DFT results

Task: estimate the DFT-PBEsol result for F segregant at the N-terminated W(110)/TiN(111) coincidence interface (A = 0.99 nm² per solute, coincidence lattice of 14:13 surface meshes, azimuthal rotation 0.8°, TiN strained by 0.8% and -2.2%) (remark: the same calculation in r2SCAN missed its lab check; an idealized interface, with no sites tried inside the TiN).
Answer: Rice-Wang change in work of separation per solute atom, solute on the TiN fracture surface (negative if embrittling) -2.32 eV

Q: What does RPBE give for Mg occupying Cu sites at the (211) twin boundary of θ-CuAl$_2$ (1 solute atom per 0.74 nm²) (remark: not checked against measurements; a lower, rearranged form isn't counted)?
A: The Rice-Wang ΔW$_{sep}$ per solute, most favorable free-surface site on either side of the fracture (< 0 embrittling) is -0.62 eV.

Task: estimate the RPBE+D4 result for interstitial O at the coincidence interface of C54 TiSi2(001) with two sheets of graphene (one solute atom per 0.59 nm², matched at 1:4 surface cells, rotated by 0.1°, graphene strained by -2.8% and -3.4%, with a the shortest axis and c the longest) (remark: the same calculation in r2SCAN missed its lab check; an idealized interface, with no sites tried inside the graphene).
Answer: Rice-Wang work-of-separation change ΔW$_{sep}$ per segregated atom ending up on the exposed graphene (positive if strengthening) 4.61 eV

Task: estimate the r2SCAN+rVV10 result for Mn at the coincidence interface of Cu(111) with two sheets of graphene (one solute atom per 0.66 nm², matched at 12:13 surface cells, rotated by 16.1°, graphene strained by -1.5% and -1.5%) (remark: the same calculation in r2SCAN missed its lab check; an idealized interface, with no sites tried inside the graphene).
Answer: Rice-Wang work-of-separation change ΔW$_{sep}$ per segregated atom ending up on the exposed graphene (positive if strengthening) 3.18 eV and change in the work of separation per area (solute on the graphene fracture surface) 0.77 J/m²

Task: estimate the DFT-PBEsol result for Ru_Al at the Σ5 (310)[001] STGB of CsCl-type NiAl (1 solute atom per 0.78 nm²) (remark: not checked against measurements).
Answer: Rice-Wang ΔW$_{sep}$ per solute, most favorable free-surface site on either side of the fracture (< 0 embrittling) 0.26 eV

Q: What does RPBE give for W at the Mo(001)/TiN(001) coincidence interface (A = 0.79 nm² per solute, coincidence lattice of 8:9 surface meshes, azimuthal rotation 45°, TiN strained by -0.7% and -0.7%) (remark: the same calculation in r2SCAN missed its lab check; an idealized interface, with no sites tried inside the TiN)?
A: The solute-induced change in the work of separation per solute atom in the Rice-Wang model, solute on the Mo side after fracture (negative = embrittling) is -0.13 eV.

Q: What does RPBE give for Co at the Σ9 (221)[1-10] symmetric tilt grain boundary in fcc Rh (one solute atom per 0.87 nm²) (remark: only its sign in r2SCAN was checked against measurements)?
A: The Rice-Wang ΔW$_{sep}$ per solute, most favorable free-surface site on either side of the fracture (< 0 embrittling) is -0.02 eV.

Q: What does DFT-PBEsol give for Pb impurity at the Σ9 (221)[1$\bar{1}$0] symmetric tilt grain boundary in face-centered cubic Cu (1 solute atom per 0.77 nm²) (remark: only its sign in r2SCAN was checked against measurements)?
A: The Rice-Wang ΔW$_{sep}$ per solute, most favorable free-surface site on either side of the fracture (< 0 embrittling) is -1.91 eV.